First-principles data

Crystal & Space group & System & Functional & Remark & Surface energy [J/m2] & lab value \\
\hline
Re$_{3}$W(10$\bar{1}$0) & P$\bar{6}$m2, no. 187 & - & r2SCAN & - & 2.9 & - \\
ordered BeTe$_{0.5}$Se$_{0.5}$(112) & P$\bar{4}$m2, no. 115 & - & r²SCAN+rVV10 & - & 0.6 & - \\
BeSiSbP & Cc & (221) surface & r2SCAN & may be polar & 1.0 & - \\
ordered ZnTe$_{0.125}$Se$_{0.875}$(110) & F$\bar{4}$3m, no. 216 & - & r2SCAN & - & 0.4 & - \\
Sr2La2O5 & C2/c & (110) surface & r2SCAN & - & 1.0 & - \\
MoSn$_{2}$(10$\bar{1}$1) & P6$_{2}$22, no. 180 & - & r²SCAN+rVV10 & - & 1.4 & - \\
Fe$_{5}$Ir$_{3}$(221) & Cmmm, no. 65 & - & r²SCAN+rVV10 & - & 2.8 & - \\
BaCu$_{3}$Se$_{3}$(011) & Immm, no. 71 & - & r2SCAN & - & 0.3 & - \\
LiTiGa6 & P4/mmm & (001) surface & r2SCAN & - & 0.5 & - \\
Bi$_{4}$LiNb$_{3}$O$_{14}$(11$\bar{2}$) & C2/c, no. 15 & - & r²SCAN+rVV10 & - & 0.9 & - \\
Ba2Cd2As3 & C2/m & (10-1) surface & r²SCAN+rVV10 & - & 0.6 & - \\
InS$_{3}$Sc(01$\bar{1}$2) & R3c, no. 161 & - & r2SCAN & - & 0.5 & - \\
AlFGeSr(102) & P4/nmm, no. 129 & - & r2SCAN & - & 0.6 & - \\
Mg$_{2}$N$_{4}$SrU(101) & I$\bar{4}$2m, no. 121 & - & r2SCAN & may be polar & 1.2 & - \\
FN$_{2}$Na$_{2}$(10$\bar{1}$7) & R$\bar{3}$m, no. 166 & - & r²SCAN+rVV10 & - & 0.6 & - \\
Sm3MnAlS7 & P63 & (11-21) surface & r2SCAN & may be polar & 0.8 & - \\
As$_{2}$CdSn$_{2}$(01$\bar{1}$5) & R$\bar{3}$m, no. 166 & - & r²SCAN+rVV10 & - & 0.6 & - \\
AgIn$_{3}$Sb$_{2}$Te$_{2}$(001) & P$\bar{4}$m2, no. 115 & - & r²SCAN+rVV10 & - & 0.3 & - \\
Fe3Co & P4/mmm & (210) surface & r2SCAN & - & 2.8 & - \\
BaO$_{6}$TeV(10$\bar{1}$0) & P$\bar{3}$1c, no. 163 & - & r2SCAN & - & 0.4 & - \\
SrLaFeSnO6 & Pc & (010) surface & r²SCAN+U & - & 1.2 & - \\
AlAs$_{3}$Ca$_{3}$(001) & Pnma, no. 62 & - & r2SCAN & - & 0.6 & - \\
Hf3ZnN & Cmcm & (010) surface & r2SCAN & - & 2.2 & - \\
V5Te8 & C2/m & (31-2) surface & r2SCAN & - & 0.5 & - \\
CuGaSr$_{2}$(0001) & R3m, no. 160 & - & r2SCAN & - & 0.2 & - \\
O$_{7}$Si$_{2}$Sr$_{2}$Zn(101) & P$\bar{4}$2$_{1}$m, no. 113 & - & r2SCAN & - & 1.0 & - \\
Ca$_{4}$N$_{4}$Ti(221) & P$\bar{1}$, no. 2 & - & r²SCAN+rVV10 & - & 1.3 & - \\
ordered Ag$_{2}$Te$_{0.5}$Se$_{2.5}$(231) & I4/m, no. 87 & - & r²SCAN+rVV10 & - & 0.6 & - \\
Zn(N3)2 & C2 & (20-1) surface & r2SCAN & - & 0.3 & - \\
SiW$_{2}$(010) & Fddd, no. 70 & - & r²SCAN+rVV10 & - & 3.1 & - \\
3C-CSi(111) & F$\bar{4}$3m, no. 216 & - & r²SCAN+rVV10 & may be polar & 4.5 & CSi (phase not stated): mean surface energy 2.8 J/m² (ceramic) \\
Zr5Sn3N & P63/mcm & (0001) surface & r2SCAN & - & 1.6 & - \\